Task: estimate the PBEsol result for Zn5Hg2S6Te (R3m, no. 160) (+2% (0001) biaxial strain).
Answer: ΔE vs. the undeformed cell 5.203 meV per atom and average of the two in-plane principal stresses (tension taken as positive) 2.145 GPa